rev-vdW-DF2 run on PCl3(ads) on clean Ru(0001), non-dissociative adsorption, θ = 0.99 nm⁻² (remark: at best metastable, as a reacted form is lower in r2SCAN+rVV10) finished: minimum P-Ru distance between adsorbate P and surface Ru = 2.15 Å